DFT results

- CrMnAs<sub>2</sub> [Pmn2<sub>1</sub>, #31]: GGA-PBEsol V/N 13.8 Å^3/atom
- Hg<sub>3</sub>Zn<sub>4</sub>Te<sub>7</sub> [Cm, #8]: HSE V/N 31.5 Å^3/atom
- WMoO6 [Cmmm]: MACE-MPA-0 (machine-learned potential) V/N 15.6 Å^3/atom
- CsNaOsO<sub>4</sub> [I-4, #82], [001] axis strained uniaxially by +1%: HSE V/N 24.1 Å^3/atom
- Fe<sub>3</sub>Cu<sub>5</sub> [P2/m, #10], at p = 16 GPa: EAM (force field) V/N 10.8 Å^3/atom
- FeAl<sub>2</sub> [Fddd, #70]: PET-OMat-S (machine-learned potential) V/N 12.8 Å^3/atom
- NbCu<sub>2</sub> [Immm, #71]: WC V/N 13.5 Å^3/atom
- Mo<sub>6</sub>RhPd [Pm-3, #200]: MACE-MPA-0 (machine-learned potential) V/N 15.6 Å^3/atom